Computed values

P on S's site in free-standing monolayer PdS2 (pentagonal)
functional: rev-vdW-DF2
remark: a lower bound, as the guest's own compounds aren't counted; not checked against measurements
formation energy in the neutral charge state in the S-rich limit, with P referenced to black P: 0.56 eV
formation energy in the neutral charge state in the Pd-rich limit, with P referenced to black P: 0.27 eV

S-substitutional N in freestanding ML 1T-SnS2
functional: r²SCAN+rVV10
remark: a lower bound, as the guest's own compounds aren't counted; not checked against measurements
neutral defect formation energy (Sn-rich, N from N2 gas): 2.03 eV
neutral defect formation energy (S-rich, N from N2 gas): 2.72 eV

Nb on Mo's site beside an adatom of H in free-standing monolayer 2H-MoS2
functional: rev-vdW-DF2
remark: the same atoms are lower as another defect; not checked against measurements
formation energy when neutral (from bcc Nb, H2 gas and bcc Mo): -0.09 eV

vanadium-for-tungsten substitution paired with an adjacent hydrogen adatom in free-standing 2H-phase monolayer WS2
functional: rev-vdW-DF2
remark: the same atoms are lower as another defect; not checked against measurements
formation energy when neutral (from bcc V, H2 gas and bcc W): 0.33 eV

an adatom of Se on free-standing monolayer PdSe2 (pentagonal)
functional: r²SCAN+rVV10
remark: depends on the cell's size; not checked against measurements
ΔH_f (neutral, Δμ_Se = 0, bulk Se reference): 0.70 eV
formation energy of the neutral defect under Se-rich conditions: 0.70 eV
formation energy of the neutral defect under Pd-rich conditions: 0.96 eV

Pt-substitutional Ir in freestanding ML 1T-PtS2
functional: r²SCAN+rVV10
remark: not checked against measurements
formation energy when neutral (from fcc Ir and fcc Pt): 0.71 eV

an adatom of In on free-standing monolayer 2H-WSe2
functional: HSE06
remark: not checked against measurements
ΔH_f (neutral, Δμ_In = 0, bulk In reference): 1.76 eV

Ti on Pt's site in free-standing monolayer 1T-PtSe2
functional: HSE06
remark: a hybrid suits the metal reservoir poorly; not checked against measurements
formation energy when neutral (from hcp Ti and fcc Pt): -1.84 eV